crystal	symmetry	case	functional	remark	result
Pb2ScNbO6	Amm2	+0.5% uniaxial strain along [100]	DFT-PBEsol	-	direction-averaged hole mass mh (harmonic mean) 0.575 m0; strain energy 0.154 meV/atom; uniaxial stress (tension positive) 0.873 GPa
Mg3F2Br4	I4/mmm	-	RPBE	-	direction-averaged hole mass mh (harmonic mean) 1.597 m0
CaMgNH	I-4m2	on the lattice of CaMgNF	DFT-PBE	-	direction-averaged hole mass mh (harmonic mean) 1.131 m0
BiSbSTe2	R3m	+1% biaxial strain in the (0001) plane	PBE+D3(BJ)	-	direction-averaged hole mass mh (harmonic mean) 0.152 m0; strain energy 1.346 meV/atom; ⟨σ∥⟩ (tension positive) 0.732 GPa
HfSnGe2O8	I-4	-	DFT-PBEsol	doubtful	direction-averaged hole mass mh (harmonic mean) 4.707 m0
α-Si3N4	P31c	+2.4% biaxial strain in the (10-10) plane	DFT (r2SCAN)	doubtful	direction-averaged hole mass mh (harmonic mean) 1.465 m0
Sr2ZrTiO6	Pmm2	at 8 GPa	WC	doubtful	direction-averaged hole mass mh (harmonic mean) 1.276 m0
orthorhombic GdScO3	-	+0.8% uniaxial strain along [010]	DFT-PBEsol	-	direction-averaged hole mass mh (harmonic mean) 1.049 m0; largest single-site spin moment (m_max) 6.782 Bohr magnetons; strain energy 0.350 meV/atom; uniaxial stress (tension positive) 1.388 GPa
MgZn2O3	Imm2	at 5 GPa	mBJ	doubtful	direction-averaged hole mass mh (harmonic mean) 1.232 m0
Ga3TeSeS	-	two-dimensional crystal	DFT-PBE	doubtful	direction-averaged hole mass mh (harmonic mean) 5.333 m0
SnGe2N4	R3m	+3.6% shear strain between [1-100] and [11-20]	DFT-PBEsol	doubtful	direction-averaged hole mass mh (harmonic mean) 0.838 m0
CdZn2S3	P3m1	-2.4% uniaxial strain along [1-100]	DFT (r2SCAN)	-	direction-averaged hole mass mh (harmonic mean) 0.577 m0; strain energy 2.963 meV/atom; uniaxial stress (tension positive) -1.785 GPa